| Compound | System | Theory | Remark | Result |
|---|---|---|---|---|
| the intermediate in the aqueous cleavage of the Si-H bond of Si(OSiH3)3-H (a cluster model of silicon's native oxide) by H3PO4 | 3 further explicit waters, etchant at 1 mol/L, associative path; at this point: adduct | ωB97M-V/SMD//B3LYP-D4 | - | Wiberg bond order (WBO) of the silicon–hydrogen bond to the leaving group 0.82; IAO-derived charge of the silicon center 1.62 e; partial charge on the leaving hydrogen from intrinsic atomic orbital analysis -0.23 e |
| InN(10-10) surface without adsorbates | reaction Be (adatom) + In (top layer) → Be (top layer) + In (adatom) (an adatom's exchange into the top layer), 1.61 nm² simulation cell | r2SCAN+rVV10 | not checked against measurements; a carrier lies partly on the slab's underside | activation energy E$_{a}$ 0.67 eV; backward reaction barrier 2.17 eV |
| Mo(111) surface reaction cyclo[CH$_{2}$CH$_{2}$CH$_{2}$CHCHCH]* → 1,3-cyclohexadiene* + H* | chd: 1,3-cyclohexadiene | rev-vdW-DF2 | - | d$_{TS}$(C-H), breaking bond 1.50 Å; imaginary frequency of the transition state (magnitude, rigid slab) 776 1/cm; net adsorbate charge at the transition state from Bader analysis -0.93 e; ZPVE correction to the forward barrier height -0.14 eV |
| Ge | interstitial H paired with a N substitutional, at the measured lattice, charge 0, C3v symmetry, atom: the defect's N, with 1 H and 3 Ge as neighbours | r²SCAN | - | on-site force constant along the stiffest axis (all other atoms fixed) 33.2 eV/Å²; intermediate principal value of the onsite force-constant tensor Φ$_{ii}$ (all other atoms clamped) 9.03 eV/Å²; on-site force constant along the softest direction (all other atoms fixed) 9.00 eV/Å² |